Calculations on Fe7Ir (P4/mmm, tetragonal) with LDA yield a density of states within about 0.4 eV of the Fermi energy of 1.016 states/eV per atom, a degree of spin polarisation around EF of 13.26 % and a max. atomic spin moment ms of 2.331 μ_B.
Calculations on Ge4TaZr5 (P4/m, tetragonal) with HSE06 yield a density of states within about 0.4 eV of the Fermi energy of 0.507 states/eV per atom.
With r²SCAN, we obtain for a neutral Pd monovacancy in Cu2La5Pd (Fmmm, orthorhombic) (32-atom supercell) a density of states within about 0.4 eV of the Fermi energy of 1.194 states/eV per atom.
With HSE06, we obtain for a neutral In vacancy in Zr2PtPdCu2In2 (P-4m2) (32-atom cell) a density of states within about 0.4 eV of the Fermi energy of 0.431 states/eV per atom.
With HSE06, we obtain for Zr on the Y site (next to 3 As, 2 Bi and 1 Se) in As2BiSeY4 (P2/m, monoclinic) (1/16 substitution) a density of states within about 0.4 eV of the Fermi energy of 0.256 states/eV per atom.
Calculations on neutral Sc on the Pt site (4-fold site) in La2Pt3ScSi4 (P-4m2, tetragonal) (30-atom supercell) with optB88-vdW yield a density of states within about 0.4 eV of the Fermi energy of 0.429 states/eV per atom.
With HSE06, we obtain for Sn on the Te site in 1T-platinum ditelluride (1/18 substitution) a density of states within about 0.4 eV of the Fermi energy of 0.241 states/eV per atom.
With HSE06, we obtain for Al substituting for Ga in Ti4Ru5Ga (P4/mmm) (1 in 4) a density of states within about 0.4 eV of the Fermi energy of 0.187 states/eV per atom.
With HSEsol, we obtain for P3Ti5 (P63/mcm, hexagonal) a density of states within about 0.4 eV of the Fermi energy of 0.620 states/eV per atom.
Calculations on Sc2TaCo3 (P4/mmm) with HSE06 (remark: doubtful: the cell isn't fully relaxed) yield a density of states within about 0.4 eV of the Fermi energy of 0.369 states/eV per atom, a degree of spin polarisation around EF of 51.70 % and a max. atomic spin moment ms of 1.654 μ_B.
Calculations on a neutral Co vacancy in Sc4IrCo2 (R-3m) (28-atom cell) with PBEsol yield a density of states within about 0.4 eV of the Fermi energy of 0.618 states/eV per atom.
Calculations on Pb on the Mg site in MgSnTi2 (P4/mmm, tetragonal) (doped with 25% lead) with LDA yield a density of states within about 0.4 eV of the Fermi energy of 0.969 states/eV per atom.
Calculations on Rh on the Ru site in B2 ruthenium aluminide (Pm-3m, cubic) (1/16 substitution) with HSE06 yield a density of states within about 0.4 eV of the Fermi energy of 0.564 states/eV per atom.
Calculations on HfCo2B2 (I4/mmm) with PBEsol yield a density of states within about 0.4 eV of the Fermi energy of 0.465 states/eV per atom.
With r²SCAN, we obtain for HfSnZr (Pnma, orthorhombic) a density of states within about 0.4 eV of the Fermi energy of 0.754 states/eV per atom.
Calculations on Ge3Bi2S6 (R3m) with HSE06 yield a density of states within about 0.4 eV of the Fermi energy of 0.145 states/eV per atom.
Calculations on Al7Ni5Rh2 (P2/m, monoclinic) with mBEEF yield a density of states within about 0.4 eV of the Fermi energy of 0.416 states/eV per atom.
Calculations on Ge2Mn (Fmmm, orthorhombic) with r²SCAN yield a density of states within about 0.4 eV of the Fermi energy of 0.545 states/eV per atom, a degree of spin polarisation around EF of -20.64 % and a max. atomic spin moment ms of 3.398 μ_B.
With SOGGA, we obtain for a neutral In vacancy (11-fold site) in BaPt4In6 (P-6m2) (33-atom cell) a density of states within about 0.4 eV of the Fermi energy of 0.397 states/eV per atom.
Calculations on Au on the Ag site in Ag2Ba4Mg (P63/mmc, hexagonal) (1/12 substitution) with r²SCAN yield a density of states within about 0.4 eV of the Fermi energy of 0.908 states/eV per atom.
Calculations on purple plague (AuAl2) (Fm-3m) with PBEsol+D3(BJ) yield a density of states within about 0.4 eV of the Fermi energy of 0.294 states/eV per atom.
Calculations on Ir5PZr (P4/mmm, tetragonal) with PBEsol+SOC yield a density of states within about 0.4 eV of the Fermi energy of 0.610 states/eV per atom.
Calculations on Hf4NiSi (I422) with PBEsol yield a density of states within about 0.4 eV of the Fermi energy of 1.048 states/eV per atom.
With OFR2, we obtain for Mn on the Ni site in GaNi4Sc (F-43m, cubic) (1/16 substitution) a density of states within about 0.4 eV of the Fermi energy of 0.743 states/eV per atom, a degree of spin polarisation around EF of -0.59 %, a net spin magnetization integrated over the cell of 3.596 μ_B and a max. atomic spin moment ms of 2.984 μ_B.
With HSE06, we obtain for Cd on the Sb site in BiSb2Sc4 (I-42d, tetragonal) (1/8 substitution) a density of states within about 0.4 eV of the Fermi energy of 0.803 states/eV per atom.
Calculations on HgSnSr (Cmc21, orthorhombic) with HSE06 yield a density of states within about 0.4 eV of the Fermi energy of 0.096 states/eV per atom.
With optB86b-vdW, we obtain for a neutral interstitial Li atom in ordered Si0.5Sn0.5 (Fmmm, orthorhombic) (48-atom supercell) a density of states within about 0.4 eV of the Fermi energy of 0.198 states/eV per atom.
With vdW-DF2, we obtain for Ni4Ru8Ti3V (I4/mmm, tetragonal) a density of states within about 0.4 eV of the Fermi energy of 0.938 states/eV per atom.
Calculations on Mn on the Co site (site 2 of 2) in Co4NiPt5 (P4/mmm, tetragonal) (doped with 25% manganese) with PBEsol yield a density of states within about 0.4 eV of the Fermi energy of 1.194 states/eV per atom, a degree of spin polarisation around EF of -37.31 %, a net spin magnetization integrated over the cell of 11.83 μ_B and a max. atomic spin moment ms of 3.565 μ_B.
With r2SCAN+SOC, we obtain for RhZnBi4 (P4/mmm) (remark: doubtful) a density of states within about 0.4 eV of the Fermi energy of 0.421 states/eV per atom.
With r²SCAN, we obtain for a neutral Au vacancy (4-fold site) in La2Au3ZnGa4 (P-4m2) (30-atom cell) a density of states within about 0.4 eV of the Fermi energy of 0.460 states/eV per atom.
Calculations on a neutral Ag monovacancy (site 2 of 3) in Ag5Ga4Zn2 (P-1, triclinic) (33-atom supercell) with SOGGA yield a density of states within about 0.4 eV of the Fermi energy of 0.281 states/eV per atom.